Within rev-vdW-DF2, W6Si3CN2 in P2 (remark: doubtful: it includes the strain energy of another functional's geometry) is found to have a ΔE_mix vs. Pmm2 W2SiN and Pmm2 W2SiC of -10.35 meV atom⁻¹.

Within HSE, a Sn_Bi center in Na2YBiTe4 in P2/m (1 in every 4 substituted) is found to have a calculated maximum gap around the Fermi energy of 1.355 eV and a calculated highest occupied to lowest unoccupied eigenvalue gap of 0.000 eV.

A Si_Ga center in CrGaF4 in C2/c (1 in every 6 substituted) was studied in r2SCAN+rVV10, where its net spin magnetic moment per cell equals 19 μB and its largest on-site spin moment equals 3.227 μB.

A Ba_La center in LaPd4Al in Cmmm (1 in every 6 substituted) was studied in r2SCAN+SOC (remark: doubtful: it includes the strain energy of another functional's geometry), where its substitution energy equals 1.22 eV.

Mg3RhAg in C2/c was studied in SOGGA, where its average DOS within approximately ±0.4 eV of the Fermi level equals 0.396 states/eV per atom.

Within HSE, the MgNi3(10-10) surface in P63/mmc (8.9 Å thick) (remark: doubtful) is found to have a WF of 3.85 eV.

the Zr8NO2(10-10) surface in P-3m1 (17.5 Å thick) was studied in r2SCAN+D3(BJ), where its WF equals 3.15 eV.

Within GGA-PBEsol, the ordered In0.6Ga0.4As0.4Sb0.6(100) surface in I-4m2 (4.4 Å thick) is found to have a calculated minimum direct band gap of 0.416 eV.

zinc-blende beryllium monosulfide was studied in HSE, where its calculated maximum gap around the Fermi energy equals 4.062 eV and its calculated highest occupied to lowest unoccupied eigenvalue gap equals 4.062 eV. In experiments on it, the band gap is 5.5 eV.

Within DFT-LDA, Ga substituting for Al in Nb6PtAl in Pm-3 (1 in 4) is found to have an average DOS within approximately ±0.4 eV of the Fermi level of 1.185 states/eV per atom.

Within BEEF-vdW, a Co_Pd center (next to 7 Ge and 1 Pd) in Pd3Ge4 in R-3m (1 in every 12 substituted) is found to have an average DOS within approximately ±0.4 eV of the Fermi level of 0.398 states/eV per atom.

The (11-20) surface of RbK5P2 in P3m1 (11.3 Å film) was studied in GGA-PBEsol, where its E_vac − E_VBM equals 2.28 eV.